DFT results

RuAl (No. 221), step (edge ∥ [010]) on the (100) surface (Al termination), unreconstructed, one layer high, from the vicinal (401) surface with terraces 11.9 Å wide, second lowest-energy edge termination in PBEsol at midway chemical potentials, whose least coordinated atom is Al with 8 neighbours, with 0.5 fewer Al atoms per period than the crystal and its terraces would have, for the Ru atom with 10 neighbours within 3.09 Å
functional: PBEsol
outward displacement from the bulk site (normal to the vicinal surface): -0.04 Å
mean change in its bond lengths from the bulk: -1.5 %
centre of its occupied d states (relative to the Fermi level): -1.96 eV

Al(CH3CH(CH2)CH3)3F adsorbed on Al/Rh-terminated RhAl(110)
functional: rev-vdW-DF2
remark: this method missed its lab check
formation energy (against Al(s), CH4(g), HF(g) and H2(g)): 4.66 eV

hexafluoroacetylacetone (enol) adsorbed on bare Cu2O(111), coverage 0.81 per nm², intact
functional: rev-vdW-DF2//r²SCAN+rVV10
remark: not checked against measurements; at best metastable, as a reacted form is lower in r2SCAN+rVV10
adsorption energy (negative if bound): -0.79 eV

reaction Ru(EtCp)* + H* → Ru* + EtCpH* on Ru(10-11), EtCpH: 1-ethylcyclopentadiene
functional: r²SCAN+rVV10//rev-vdW-DF2
remark: this method puts whole depositions too far uphill
reaction energy (each species adsorbed separately): 0.54 eV